lead mercury sulfide PbHgS2 (P4/mmm), lattice fixed to that of PbCdS2 | r2SCAN | DOS within ~0.2 eV of EF 0.205 states/eV per atom | mean carrier speed at the Fermi energy 7.271 10⁵ m/s
molybdenum chromium tantalum nitride Mo2CrTaN4 (P-3m1), lattice fixed to that of Mo2CrRuN4 | HSE06 | DOS within ~0.2 eV of EF 0.288 states/eV per atom | GH 246.3 GPa | isotropic Young's modulus in the Voigt–Reuss–Hill (VRH) scheme 611.1 GPa | C11 662.4 GPa | C12 242.8 GPa | C13 219.3 GPa
Ca4AgSnN2 (Amm2), -1.2% uniaxial strain along [001] | r2SCAN | DOS within ~0.2 eV of EF 0.233 states/eV per atom | elastic strain energy 0.711 meV atom⁻¹ | σ_uniaxial (tensile > 0) -0.864 GPa
Co-Cu-In compound CoCuIn (I4mm), 12 GPa | PBEsol | DOS within ~0.2 eV of EF 0.592 states/eV per atom | mean carrier speed at the Fermi energy 3.251 10⁵ m/s
Sn2TaSe4Te2 (P3m1) | LAK | DOS within ~0.2 eV of EF 0.340 states/eV per atom
Hf3SiC (Cmcm) | BLYP | DOS within ~0.2 eV of EF 0.532 states/eV per atom
tin telluride Sn2Te (P63/mmc) | TM (remark: doubtful: it relaxed to a cell whose proportions differ from the given one's by over 8%) | DOS within ~0.2 eV of EF 0.527 states/eV per atom
Pd-Au-In compound Pd3Au3In2 (Pmmm), under uniaxial strain of -1.5% in the [001] direction | r2SCAN (remark: doubtful: the k-mesh, or the interpolation on it, may be too coarse) | DOS within ~0.2 eV of EF 0.365 states/eV per atom
strontium calcium platinum antimonide SrCaPt4Sb4 (P4mm), +4.5% biaxial strain in (001), no Poisson relaxation | WC (remark: doubtful) | DOS within ~0.2 eV of EF 0.525 states/eV per atom
Au-Cu-Bi compound Au2CuBi (Fm-3m) | WC | DOS within ~0.2 eV of EF 0.490 states/eV per atom | mean carrier speed at the Fermi energy 8.093 10⁵ m/s
Ir-Rh-Ag compound Ir2Rh3Ag (P3m1), under uniaxial strain of -1.5% in the [0001] direction | SCAN | DOS within ~0.2 eV of EF 1.136 states/eV per atom
Pd-Co-Sn compound Pd2CoSn4 (C2/m) | r2SCAN | DOS within ~0.2 eV of EF 0.443 states/eV per atom
PbSi3C2Ge2 (Cm), 1.5 GPa | PBEsol | DOS within ~0.2 eV of EF 0.265 states/eV per atom
rubidium samarium oxide RbSmO2 (R-3m), uniaxially strained by +1.5% along [0001], zero transverse strain | PBEsol | DOS within ~0.2 eV of EF 1.622 states/eV per atom | mean carrier speed at the Fermi energy 0.523 10⁵ m/s | spin polarization around the Fermi energy 100 % | largest atomic spin magnetic moment 5.035 μB | elastic strain energy 1.357 meV atom⁻¹ | σ_uniaxial (tensile > 0) 1.884 GPa
ZrMnGaC (P-6m2), on the lattice of TiMnGaC | TM | DOS within ~0.2 eV of EF 0.577 states/eV per atom | spin polarization around the Fermi energy -16.26 % | largest atomic spin magnetic moment 1.271 μB
PdPtSi2 (P4mm), -0.5% uniaxial strain along [100] | LDA | DOS within ~0.2 eV of EF 0.206 states/eV per atom | mean carrier speed at the Fermi energy 7.119 10⁵ m/s